Computed values

When ordered ScTe0.5Se0.5 in P3m1 is calculated with PBE+D3(BJ), the unit cell dimension a is 3.845 Å and the lattice constant c is 22.37 Å. We ran DFT (PBEsol) on the Sn_Si defect (site 1 of 3) in ordered FeGe0.5Si0.5 in P-6m2 (1-in-9 replacement) and found that its unit cell dimension a is 4.879 Å, its lattice constant c is 7.810 Å, its mean dopant–neighbour distance over the 6 closest atoms is 2.506 Å and its volume change per atom is 2.144 %. We ran DFT (PBEsol) on Nb3VC2N2 in P3m1 and found that its unit cell dimension a is 2.937 Å and its lattice constant c is 11.17 Å. When Hf2TaNbC4 in C2/m is calculated with r2SCAN meta-GGA, the unit cell dimension a is 21.13 Å, the lattice parameter b is 3.213 Å, the lattice constant c is 5.568 Å and the angle β between the conventional lattice vectors a and c is 95.03 deg. We ran DFT (PBE) on the Al_Si defect (site 1 of 2) in ScSi2TaO8 in I-4m2 (Al doping level: 25%) and found that its unit cell dimension a is 6.568 Å, its lattice constant c is 6.036 Å, its mean dopant–neighbour distance over the 4 closest atoms is 1.751 Å and its volume change per atom is 1.891 %. When the P_Te defect (next to 3 Sb) in GeSb2Se2Te2 in R3m (1-in-8 replacement) is calculated with rev-vdW-DF2, the unit cell dimension a is 4.114 Å, the lattice constant c is 39.83 Å, the mean dopant–neighbour distance over the 3 closest atoms is 2.656 Å and the volume change per atom is -2.539 %. When P substituting for Si (site 3 of 5) in Ge3Si5 in R3m (1 in 20) is calculated with DFT (PBEsol), the unit cell dimension a is 3.910 Å, the lattice constant c is 38.07 Å, the mean dopant–neighbour distance over the 4 closest atoms is 2.396 Å and the volume change per atom is -0.513 %. We ran DFT (PBEsol) on ordered Sc0.75Al0.25N in Pmmm (biaxially strained by +0.75% in the (100) plane ({110} in cubic notation)) and found that its unit cell dimension a is 3.084 Å, its lattice parameter b is 4.450 Å and its lattice constant c is 6.210 Å. When the Sb_Te defect in Mo2S2SeTe in P3m1 (1-in-4 replacement) is calculated with PBE+D3(BJ), the unit cell dimension a is 3.232 Å, the lattice constant c is 12.74 Å, the mean dopant–neighbour distance over the 3 closest atoms is 2.789 Å and the volume change per atom is -0.691 %. Measurements on GeO2 (P43212) find a = 4.99, c = 7.06 Å (α-cristobalite type). Measurements on GeO2 (tetragonal, P42/mnm) find a density of 6.24 g/cm³. When germanium dioxide (GeO2) in P4_32_12 is calculated with DFT (PBE), the unit cell dimension a is 5.078 Å, the lattice constant c is 7.313 Å, the ρ_calc is 3.685 g/cm^3, the nearest-neighbor distance averaged over all atoms is 1.779 Å and the shortest interatomic contact is 1.779 Å. Measurements on GaSb (F-43m) find a = 6.095 Å (zincblende) and a density of 5.62 g/cm³ (298 K). We ran DFT (PBEsol) on gallium antimonide (GaSb) and found that its unit cell dimension a is 6.111 Å, its ρ_calc is 5.573 g/cm^3, its nearest-neighbor distance averaged over all atoms is 2.646 Å and its shortest interatomic contact is 2.646 Å. When B substituting for Si (next to 1 C) in Si3CGe2 in P3m1 (1 in 12) is calculated with DFT (PBEsol), the unit cell dimension a is 3.566 Å, the lattice constant c is 9.041 Å, the avg. dopant–NN distance is 1.638 Å and the volume change per atom is -4.008 %. We ran DFT-LDA on O substituting for N (site 4 of 4) in Si2GeN4 in P21/m (1 in 16) and found that its unit cell dimension a is 7.780 Å, its lattice parameter b is 2.947 Å, its lattice constant c is 7.899 Å, its mean dopant–neighbour distance over the 3 closest atoms is 1.884 Å and its volume change per atom is 1.726 %. When As substituting for Si (next to 5 Si and 5 Ti) in Ti2GeSi3 in C2 (16.7% As) is calculated with DFT (PBE), the unit cell dimension a is 4.897 Å, the lattice parameter b is 8.420 Å, the lattice constant c is 4.985 Å, the mean dopant–neighbour distance over the 10 closest atoms is 2.752 Å and the volume change per atom is 1.507 %. When the Cd_Ga defect in gallium nitride (GaN) (+4.5% biaxial strain in the (0001) plane, 1/18 doping) is calculated with DFT (PBE), the unit cell dimension a is 3.364 Å, the lattice constant c is 5.181 Å, the mean dopant–neighbour distance over the 4 closest atoms is 2.245 Å and the volume change per atom is 0.698 %. When FeCo2Si (Fm-3m) is measured, a = 5.64 Å (Heusler). We ran DFT (PBEsol) on Heusler FeCo2Si and found that its unit cell dimension a is 5.566 Å, its ρ_calc is 7.774 g/cm^3, its nearest-neighbor distance averaged over all atoms is 2.410 Å and its shortest interatomic contact is 2.410 Å.